First-principles data

scandium lanthanum aluminum silicide ScLaAl2Si2 [No. 164]; DFT (PBEsol); C33 101.1 GPa; C44 69.67 GPa; free-carrier plasma energy averaged over all directions 2.831 eV; Drude plasma energy ħω_p along the c axis 2.469 eV; direction-averaged ρλ 29.59 10⁻¹⁶ Ω m²; ab-plane ρ × λ 27.02 10⁻¹⁶ Ω m²
MoAg intermetallic [No. 38]; PET-OMat-S (machine-learned potential); lowest optical phonon frequency at Γ (imaginary shown as negative) 71.63 1/cm
sodium tantalum nitride NaTaN2 [No. 166], at 5 gigapascals; DFT (r2SCAN); dilatation ΔV/V -3.305 %
CaMgYWO6 [Cm]; DFT (r2SCAN); average distance from the Y site to its 6 nearest neighbors 2.244 Å
ordered K0.25Rb0.75AgSe [No. 107]; DFT (r2SCAN); mean atomic volume 27.8 Å³ per atom
ordered CaCuSi0.5Ge0.5 [No. 187]; mBEEF (remark: doubtful: it relaxed to a cell whose proportions differ from the given one's by over 8%); E_f -0.41 eV per atom
Be3 Se2 Te4 Zn3 [No. 1]; DFT (r2SCAN); average distance from Se to its 4 nearest neighbors 2.377 Å
potassium lithium vanadium oxide KLi2VO4 [No. 121]; AM05; mean atomic volume 12.7 Å³ per atom
iron nickel oxide FeNiO3 [No. 148]; CHGNet 0.3.0 (machine-learned potential); mean atomic volume 10.2 Å³ per atom
Ca1 Ge1 Hf1 O5 [No. 15], biaxially strained by +1% in the (001) plane; DFT (PBEsol) (remark: without LO-TO splitting); highest-frequency Γ mode without LO–TO splitting 844 1/cm
RhPdCuAl intermetallic [No. 216], at 3 gigapascals; hybrid DFT (HSE06); mean atomic volume 13.0 Å³ per atom
As2 Ca1 Si1 [No. 122]; DFT (r2SCAN); mean atomic volume 24.1 Å³ per atom